Simulation summary

formula, space group, system, theory, lowest zone-center optical phonon frequency (negative if imaginary) [cm-1]
YAg2Zn2, I4/mmm, "(110) in-plane biaxial strain of +2.4%, no out-of-plane cell relaxation", DFT-HSE06, 78.39
Pd3Si2, R-3m, -2.4% equibiaxial strain in (0001), DFT-r2SCAN, 59.25